First-principles data

According to r²SCAN, Cr on Si's site in TaSi2 [P6222] has a q$_{Bader}$(Cr) of 0.48 e, a Cr site moment, m(Cr) of 2.85 Bohr magnetons, a V$_{rel}$ of 3.9 Å^3, a minimum Cr-Si distance of 2.53 angstrom and a minimum Cr-Ta distance of 2.67 angstrom.

According to r²SCAN, Cr$_\text{i}$ migration in tetragonal W$_{2}$N [I4$_{1}$/amd] has a QTAIM (Bader) net atomic charge of Cr at the saddle point of 0.46 e, a magnetic moment of Cr at the transition state of 0 Bohr magnetons, a defect relaxation volume in the saddle-point configuration of 18.0 Å^3, a d$_{min}$(Cr-N) at the TS of 2.07 angstrom and a d$_{min}$(Cr-W) at the TS of 2.14 angstrom.

At the r²SCAN level, chromium on the titanium site in tetragonal Ti$_{2}$CN [I4$_{1}$/amd] (an ordered alloy) shows a q$_{Bader}$(Cr) of 1.46 e, a Cr site moment, m(Cr) of 2.24 Bohr magnetons, a V$_{rel}$ of -1.5 Å^3, a minimum Cr-C distance of 2.10 angstrom and a minimum Cr-N distance of 2.12 angstrom.

At the r²SCAN level, Cr interstitial in hydrogenated amorphous silicon nitride (a-SiN:H, 20 at.% H) (charge 0, mean over cells' lowest sites) (remark: the glass is a bond-switching model; the guest binds to a flaw of the glass in some cells) shows a QTAIM charge of Cr of 1.26 e and a net spin moment of 4 Bohr magnetons.

According to r²SCAN, Cr on Mo's site at the top of the slip by 1/2[11-1] on (112) in Mo [Im-3m] has a Q$_{Bader}$(Cr), site nearest the fault plane of 0.13 e, a nearest-neighbour distance of Cr at the site closest to the fault plane of 2.507 angstrom, a QTAIM charge of Cr at a site remote from the fault of 0.25 e, a nearest-neighbor distance of Cr far from the fault of 2.70 angstrom and a relaxation volume far from the fault of -3.7 Å^3.